First-principles data

Crystal  System  Theory  Remark  Bond dissociation energy at 0 K [eV]
reaction CHF2Cl(g) → CF2Cl(g) + H(g)  -  r2SCAN-D4//ωB97X-D3(BJ)  not checked against measurements  4.05
reaction GeN(g) → Ge(g) + N(g)  parent molecule: germanium mononitride  PBE0-D3(BJ)//ωB97X-D3(BJ)  not checked against measurements; an atom's spin-orbit lowering may be too small  3.43
the gas-phase dissociation n-C3F7OCF=CF2 → CF3CF2CFOCFCF2 + F  parent molecule: perfluoro(propyl vinyl ether)  r2SCAN-D4//ωB97X-D3(BJ)  not checked against measurements  5.02
gas-phase dissociation SiH2Ph → SiHPh + H  -  ωB97M-V//ωB97X-D3(BJ)  not checked against measurements  2.67